Calculated properties

Ni2ZrTi (space group C2/m); hybrid DFT (HSE06); computed electronic band gap 0.00 eV
Ta2TiNb12 (space group I4/m), [001] axis strained uniaxially by -2.25%; DFT-PBEsol; computed electronic band gap 0.00 eV
La3FeO6 (space group Cmc21); GW (G0W0@r2SCAN); computed electronic band gap 4.48 eV
Ti2Nb3Ru5 (space group P4/mmm); PBEsol+SOC; computed electronic band gap 0.00 eV
Cu3NiTe4 (space group P-43m), keeping the Cu3ZnTe4 lattice; hybrid DFT (HSE06); computed electronic band gap 0.00 eV
Ba2AgLiTe2F2 (space group P-4m2), +6.75% shear strain between [001] and [100]; DFT (LDA); computed electronic band gap 1.78 eV
RbNa2Bi (space group Pmmn); SG4; computed electronic band gap 0.00 eV
Y4Au4SiGe3 (space group Cm); hybrid DFT (HSE06); computed electronic band gap 0.00 eV
CdScBi (space group P4/nmm); hybrid DFT (HSE06); computed electronic band gap 0.00 eV
YScTl2Se4 (space group P2/m); TASK; computed electronic band gap 1.67 eV
Nb3W4Mo (space group I4/mmm), under 5 GPa; DFT-PBEsol; computed electronic band gap 0.00 eV
ScAgCu4 (space group F-43m); hybrid DFT (HSE06); computed electronic band gap 0.00 eV
CaCu (space group P63/mmc); optPBE-vdW; computed electronic band gap 0.00 eV
CF5NS2 (space group P-1); HSE06+D3; computed electronic band gap 4.77 eV
CaBi2HfO6 (space group R3); r2SCANh; computed electronic band gap 4.23 eV
In2AlGaSe6 (space group R3m), [11-20] axis strained uniaxially by +1.5%; HSE06+D3(BJ); computed electronic band gap 1.36 eV
NS2 (space group P42nm); r2SCANh; computed electronic band gap 2.11 eV
Cu6Si (space group R-3m); MN15-L; computed electronic band gap 0.00 eV
Ga2Al2NP3 (space group P3m1), [0001] axis strained uniaxially by +1.5%; hybrid DFT (HSE06); computed electronic band gap 0.76 eV
W6CoPtNi4 (space group Amm2), keeping the Fe6CoPtNi4 lattice; hybrid DFT (HSE06); computed electronic band gap 0.00 eV
BeMg2SeTe2 (space group Imm2); DFT (LDA); computed electronic band gap 1.65 eV
C40 CrSi2 (space group P6222), [0001] axis strained uniaxially by -1%; GW (G0W0@PBE); computed electronic band gap 0.48 eV; vs observed: unstrained CrSi2 (C40, P6222): band gap = 0.35 eV (thermal gap, resistivity and Hall effect)
Mn2Co3Ge (space group P-3m1); rMS-RPBEl; computed electronic band gap 0.00 eV
CoPtPd2Si5 (space group P3m1), [0001] axis strained uniaxially by -1.5%; hybrid DFT (HSE06); computed electronic band gap 0.00 eV
C7H5P (space group Pc), on the lattice of C7H5As; DD-PBE0; computed electronic band gap 5.24 eV
Li2TlAsS4 (space group I-42m), ε_biax = +1.5% in the (100) plane; DD-r2SCANH; computed electronic band gap 2.78 eV
ScZrBi (space group I4/mmm), biaxially strained by -4.5% in the (110) plane, cell otherwise fixed; vdW-DF2; computed electronic band gap 0.00 eV
AgH4C2N3S2 (space group P21/c); evGW0@r2SCAN; computed electronic band gap 4.45 eV
V4Rh4As3P (space group Pm), keeping the Nb4Rh4As3P lattice; HISS; computed electronic band gap 0.00 eV
B11 TiAu (space group P4/nmm); HSE12; computed electronic band gap 0.00 eV
C4H5N3O2 (space group P1), under 1 GPa; HSE06+D3; computed electronic band gap 3.21 eV
MgSn2ZnTe4 (space group P2/m); hybrid DFT (HSE06); computed electronic band gap 0.00 eV